- Mn_6 on clean Si(100)-p(2×2) with buckled dimers, most stable structure located, not reacted with the substrate: PBEsol (remark: the same calculation in r2SCAN+rVV10 missed its lab check; an atom lies within the surface; includes a change of depth between the clusters; the program warned about an electronic state; the flat form isn't level) energy to split into supported clusters of 4 and 2 atoms 1.49 eV
- Rh-Al compound RhAl [Pm-3m], Sc diffusion by exchange with a vacancy, Al-site substitutional–vacancy pair, vacancy also on the Al site: RPBE on r2SCAN geometries (remark: not checked against measurements) solute–vacancy binding energy (positive = attractive) 0.03 eV
- Ga2O3 glass, reaction Ga-O + HBr → Ga-Br + H-O of one molecule with one Ga-O bond, single typical site: bond length 2.01 Å, Ga under attack with 6 O neighbors, departing O with 3 Ga neighbors and angles to the bond of 112° and 136°: rev-vdW-DF2 on r2SCAN+rVV10 geometries (remark: the same calculation in r2SCAN+rVV10 missed its lab check on reaction energies; a learned potential made the glass; other bonds change too; the search is unsure in glasses with a metal; the molecule falls apart with no barrier; includes a lasting rearrangement of the glass) ΔE_rxn (vs. free molecule + empty glass, negative = favourable) 2.06 eV
- Ru [P63/mmc], ordered alloy formed by replacing 1 out of every 16 Ru atoms with Pd, neutral Ru15Pd supercell, space group P-6m2, uniaxial tension along [0001], all other stress components relaxed: r2SCAN (remark: run without spin, though a magnetic state lies lower at the highest stress) true stress σ at a tensile strain of 1% 5.47 GPa, true stress σ at a tensile strain of 2.5% 13.1 GPa, true stress σ at a tensile strain of 5% 24.2 GPa, true stress σ at a tensile strain of 7.5% 32.6 GPa, true stress σ at a tensile strain of 8.8% 34.8 GPa, true stress σ at a tensile strain of 10% 35.5 GPa
- oxidation of the Ge–Ge bond in the germanium cluster model Ge(GeH3)(OH)F–GeH3 by HO2⁻ in aqueous solution, 3 more waters included explicitly, 1 mol dm⁻³ etchant, oxidation proceeds stepwise: LC-ωPBE-D3(BJ)/SMD//B3LYP-D4 (remark: this method missed its lab check; the change with temperature is unreliable; ωB97M-V's barriers for Ge and SiGe are far above those from measured etch rates) decadic logarithm of the Eyring–Polanyi rate per bond in s⁻¹ at 80 °C with etchant at 1 mol dm⁻³ -1.3
- the reaction Rh(cod)(Cp)* → Rh(Cp)* + cod* on Rh(211) precovered with 11.2 H per nm², 1.78 nm² cell, cod: 1,5-cyclooctadiene: rev-vdW-DF2 (remark: DFT didn't follow the whole path) TS Rh···C distance (bond cleavage) 3.09 angstrom, imaginary frequency of the transition state (magnitude, rigid slab) 42 cm⁻¹, Bader charge on the adsorbate in the transition state (net) -0.19 e, zero-point vibrational energy correction to the forward reaction barrier -0.16 eV
- sapphire (Al2O3), C_O-C_O pair, charge 0, spin 1, about C1 symmetry, nucleus: Al with 5 O at 1.86 to 2.06 Å, 3.28 Å from the atom with the most spin: PBEsol on HSE06 geometries (remark: the isotropic part lacks core polarization) ²⁷Al isotropic hyperfine coupling constant 34.7 MHz, axial part b of the aluminum-27 hyperfine interaction (A∥ = A_iso + 2b) 3.93 MHz
- a-InZnO (In:Zn = 1:2), Zn atom (bonded to 4 O at 1.94 to 2.08 Å), sample 7, generated by quenching, no defect introduced: r2SCAN (remark: such values missed their lab check; a learned potential made the glass) C_Q(⁶⁷Zn) 17.9 MHz, ηQ 0.45
- dissociation of adsorbed SiH3Cl into adsorbed SiH2Cl and H on the O-covered, Si-terminated Mo3Si(110) surface (17.0 O nm⁻²), slab cell with a surface area of 1.35 nm²: r2SCAN+rVV10//rev-vdW-DF2 (remark: the same calculation in rev-vdW-DF2 missed its lab check on clean surfaces' barriers; the layer has a lower arrangement that the search missed; the surface itself rearranges; counts from the reactant's rearranged layer; the top may be too high, as its layer is in a higher form than the reactant's; the search may have missed a lower arrangement of the layer; may include a further rebuilding of the surface; only an estimate, as no saddle converged) apparent activation barrier, referenced to the gas-phase reactant 4.27 eV
- baddeleyite (ZrO2), O_i-Ti_Zr pair, charge -2, atom: Ti with 7 O at 1.86 to 2.62 Å, part of the defect: r2SCAN ground-state Bader charge of Ti 2.28 e
- near-interface Si dangling bond backed by three O, SiO2 on Si(001), 3.1 Å into the amorphous SiO2 from interface 1, total charge 0, reaction: Si-Cl + H2O → Si-OH + HCl: HSE06 (remark: one path at one site in one model; the reactants have a lower arrangement; not checked against measurements) E_rel of the initial state (ref. charge-neutral passivated site alone and free H2O) 0.44 eV
- CoSi2 [Fm-3m], added S atom, having taken the site of one Co, which it pushed off: r2SCAN (remark: not checked against measurements; probably only metastable against splitting into two defects) relative formation energy of S (most stable site = 0) under extreme Co-rich conditions, at which a native defect forms at no energy cost 1.36 eV, relative formation energy of S (most stable site = 0) under extreme Si-rich conditions, at which a native defect forms at no energy cost 1.58 eV, formation energy relative to the most stable S site, at the midpoint of the chemical potential range 1.13 eV
- SiC [P63mc], Cu interstitial at SF(4,1) on (0001), 4H, Zhdanov sequence towards the Si face, q = +1: PBEsol on rescaled r2SCAN geometries (VASP) (remark: not checked against measurements; uncertain by about 0.005 eV from the potential step across the fault) segregation energy at the lowest site near the fault centre, negative if bound, from the lower-energy side of the polar fault 0.005 eV
- fluorinated wurtzite ZnO(10-10), with 11.9 F per nm², ligand transfer F* + In(CH3)3 → CH3* + InF(CH3)2, which hands CH3 to a top Zn atom (originally bonded to 4 F and 1 O), 1.34 nm² cell: rev-vdW-DF2//r2SCAN+rVV10 (remark: r2SCAN+rVV10 missed its lab check on barriers; a higher saddle may lie on the way; a more strongly bound state lies off this path; the barrier may be largely the molecule's release from another site; the surface is metastable, as it has a lower form) highest overall barrier between any state and a later state, with the desorption step counted 1.37 eV
- gaseous GeOI2, name: diiodooxogermanium: binary-encounter-Bethe (BEB) theory on Hartree-Fock orbitals with an ωB97M-V threshold (remark: not checked against measurements) total electron impact ionisation cross-section at 10 eV 0.0148 Å²
- reaction (Cp)* → cyclo[CCHCHCHCH]* + H* on Ir(111) precovered with 3.9 N per nm², slab cell with a surface area of 1.03 nm²: r2SCAN+rVV10//rev-vdW-DF2 (remark: not checked against measurements) reaction energy with each species adsorbed separately 0.60 eV